First-principles data

Task: estimate the WC result for Ti6VSiC4 (P-6m2, hexagonal) (remark: doubtful: the run may have ended in a false, metastable or unconverged electronic or spin state).
Answer: magnetization M 0.00 Bohr magnetons per atom

Task: estimate the r2SCAN meta-GGA result for Ca2VFeO5 (Cc).
Answer: magnetization M 0.00 Bohr magnetons per atom

Task: estimate the r2SCAN meta-GGA result for Cd2CoWO6 (P21/c, monoclinic).
Answer: magnetization M 0.30 Bohr magnetons per atom

Task: estimate the GGA-PBE result for Nb5Ni4Si4 (I4/m, tetragonal).
Answer: magnetization M 0.00 Bohr magnetons per atom

Task: estimate the DFT-LDA result for MnFe6Co (P4/mmm, tetragonal) (P4/mmm order with 0% unlike pairs).
Answer: magnetization M 1.99 Bohr magnetons per atom

Q: What does GGA-PBEsol give for Sm2CuO4 (I4/mmm) (on the lattice of La2CuO4)?
A: The magnetization M is 1.41 Bohr magnetons per atom.

Q: What does r2SCAN meta-GGA give for FeP (iron(III) phosphide) (Pnma, orthorhombic) (on the lattice of FeAs)?
A: The magnetization M is 0.00 Bohr magnetons per atom.

Task: estimate the r2SCAN+rVV10 result for Bi2FeAlO6 (Pmm2, orthorhombic) (-1% biaxial strain in the (001) plane) (remark: not the ground state).
Answer: magnetization M 0.50 Bohr magnetons per atom

Task: estimate the LDA+U result for GdPtHgCd (F-43m).
Answer: magnetization M 1.81 Bohr magnetons per atom

Q: What does PBE+U give for NaSrMnO3 (Cmce, orthorhombic)?
A: The magnetization M is 0.67 Bohr magnetons per atom.

Task: estimate the GGA-PBEsol result for TiCo (Pm-3m, cubic) (+1.5% biaxial strain in the (001) plane) (remark: doubtful).
Answer: magnetization M 0.34 Bohr magnetons per atom

Task: estimate the GGA-PBEsol result for Li2CrFeO4 (I-4m2).
Answer: magnetization M 0.88 Bohr magnetons per atom

Task: estimate the TPSS result for FeCo2Pt2 (I4/mmm, tetragonal) (on the lattice of FeCo2Ni2).
Answer: magnetization M 1.19 Bohr magnetons per atom

Experiment gives CoPt (tetragonal, P4/mmm) a saturation moment per atom of 1.18 μB.
Q: What does WC give for CoPt (P63/mmc, hexagonal) (spins ferromagnetic)?
A: The magnetization M is 1.09 Bohr magnetons per atom.

Q: What does r2SCAN meta-GGA give for Ca3Mn2O7 (Cmcm) (-3.6% uniaxial strain along [001])?
A: The magnetization M is 0.50 Bohr magnetons per atom.

Task: estimate the GGA-PBE result for NiIr2Sn2 (I41/amd, tetragonal).
Answer: magnetization M 0.00 Bohr magnetons per atom